Calculated properties

Q: What does rev-vdW-DF2 give for SiHOC(CH₃)(CHC(CH₃)(O))* → acac* + SiH* on the Si-terminated PtSi(011) surface (b < a < c) (acac: acetylacetonate) (remark: not checked against measurements)?
A: The reaction energy (each species adsorbed separately) is 0.63 eV.

Q: What does r2SCAN+rVV10 give for ZrO₂:(Ta,N) in the polar Pca2₁ phase, 3.12% cation-site Ta and 1.56% anion-site N (all stresses relaxed to zero, one SQS model Zr₃₁TaO₆₃N, homogeneous (not domain-wall) switching with polar and spacer layers swapped) (remark: the band's highest image may be no saddle; another path to the same state is lower)?
A: The volume per cation site (at the transition state) is 36.63 Å³ and the calculated band gap (at the transition state) is 4.29 eV.

Task: estimate the ωB97X-D3(BJ) result for the gas-phase reaction HfCpCl3 + Si(O)(OSiH3)2 → Hf(OSi(OSiH3)2(cyclo[CHCHCHCHCH]))Cl3 (second reactant: a molecular model of a silanone, which is an Si=O; surface modeled: silica) (remark: the new group bends back onto the metal, which a surface may not allow).
Answer: Hirshfeld charge on the Hf in the product 0.67 e and Hirshfeld charge on the Si at the reaction site in the product 0.56 e

Q: What does CCSD(T)//PBE0-D3(BJ) give for the gas-phase reaction CH3NH2 → CH2NH + H2 (remark: not checked against measurements)?
A: The reaction enthalpy at 298 K is 109.0 kJ/mol.

Q: What does LAK on r2SCAN geometries give for an O atom (bonded to 1 In, 1 Ga and 1 Zn; 3.12 Å from the defect) at an O vacancy holding one H (charge -1; as H on metal; the missing O was bonded to 1 In and 3 Zn; nearest metals Zn at 1.7 Å, In at 2.0 Å, Zn at 2.3 Å, Zn at 3.1 Å and Zn at 3.2 Å) in low-density a-InGaZnO₄ model with ρ = 4.75 g·cm⁻³ (remark: such values missed their lab check; a learned potential made the glass; it may ionize in a larger cell; metals trap two of the electrons, and in HSE06 such forms are almost never as stable as charge +1)?
A: The quadrupole coupling C_Q of ¹⁷O is 4.30 MHz.

Q: What does transition-state theory on PBEsol give for a single Rh adatom at an A step (with a square microfacet), with Ru in every second site of its edge, of Rh(111) (remark: the same calculation in r2SCAN+rVV10 missed its lab check on barriers; the added element's arrangement is assumed)?
A: The rate per path of hopping on the terrace (25 °C) is 3.9e+07 s⁻¹, the rate per path of hopping on the terrace (100 °C) is 3.6e+08 s⁻¹, the rate per path of hopping on the terrace (250 °C) is 4.7e+09 s⁻¹ and the rate per path of hopping on the terrace (400 °C) is 1.9e+10 s⁻¹.

Task: estimate the r2SCAN-D4//ωB97X-D3(BJ) result for the gas-phase ion-pair formation e⁻ + SbPhCl2 → SbCl2⁻ + Ph⁺ + e⁻ (remark: not checked against measurements; a ground state's spin is unsure).
Answer: thermochemical threshold energy at 0 K 9.19 eV

Q: What does RPBE//rev-vdW-DF2 give for the reaction Mo(C6H6)* → Mo* + C6H6* on Mo(111) (remark: the saddle has no imaginary mode on a rigid slab; an earlier saddle may be higher)?
A: The activation barrier from the adsorbed reactant is 1.34 eV.

Task: estimate the r²SCAN result for Sn at the Σ7 (21-30)[0001] symmetric tilt grain boundary in hcp Ru (substituting for Ru 1.1 Å from the boundary plane, one solute atom per 0.61 nm²) (remark: this method missed its lab check).
Answer: segregation energy from a substitutional site in bulk Ru (negative if bound) -0.91 eV

Task: estimate the r2SCAN+rVV10 result for the reaction Si-CH3 + H2 → Si-H + CH4 of one molecule with one Si-CH3 bond in organosilicate glass (SiCOH) with one methyl group to three Si (modelled as Si30C10O55H30) (at one 1.83 Å bond picked for a low transition state, with the attacked Si bonded to 3 O and 1 C, and the leaving C to 3 H and 1 Si at angles of 107°, 112° and 113° to the bond, at the transition state) (remark: the glass is a bond-switching model; other bonds change too).
Answer: Bader charge of the attacked Si 3.20 e, Bader charge of the leaving C -0.50 e, Bader charge of the molecule's attacking H -0.50 e and Bader charge of the transferred H 0.11 e

Task: estimate the r2SCAN+SOC + Boltzmann transport with a constant mean free path result for Ba5Sn3 [I4/mcm] (r2SCAN structure) (remark: not checked against measurements; its Fermi surface is small, so slight doping could change this greatly).
Answer: transverse orbital magnetoresistance Δρ/ρ (averaged over three axes, with field times mean free path at 100 T nm) 2.2 %, transverse orbital magnetoresistance Δρ/ρ (averaged over three axes, with field times mean free path at 1000 T nm) 110 %, longitudinal orbital magnetoresistance Δρ/ρ (averaged over three axes, with field times mean free path at 100 T nm) 0.16 % and longitudinal orbital magnetoresistance Δρ/ρ (averaged over three axes, with field times mean free path at 1000 T nm) 2.4 %

Task: estimate the r2SCAN on r2SCAN+rVV10 geometries result for the reaction Si-N + H2O → Si-OH + H-N of one molecule with one Si-N bond in amorphous Si₂₈B₂₄N₅₄C₈H₁₀ cell representing SiBCN with 8 at.% H (one bond picked for low TS energy, r = 1.86 Å, attacked Si coordination: 3 N + 1 C, leaving N coordination: 3 Si (107°, 119° to the bond)) (remark: barely checked against measurements; the glass is a bond-switching model; this glass's gap and easiest reactions may be those of defects; probably about 0.2 eV too low, to judge by coupled cluster on molecules).
Answer: transition-state energy (relative to the free gas and the empty glass) -0.44 eV and activation barrier (from the molecule's lowest state beside the bond) 0.22 eV